Ba4Te2SeS in P2/m, holes / r2SCAN+SOC / highest power factor over relaxation time (300 K) 5.0 ×10¹⁰ W/(m K² s) / highest power factor over relaxation time (600 K) 17 ×10¹⁰ W/(m K² s) / highest power factor over relaxation time (900 K) 28 ×10¹⁰ W/(m K² s)
elpasolite-type Rb2NaAlF6, electron carriers / HSE06+SOC / highest power factor over relaxation time (300 K) 2.9 ×10¹⁰ W/(m K² s) / highest power factor over relaxation time (600 K) 8.2 ×10¹⁰ W/(m K² s) / highest power factor over relaxation time (900 K) 15 ×10¹⁰ W/(m K² s)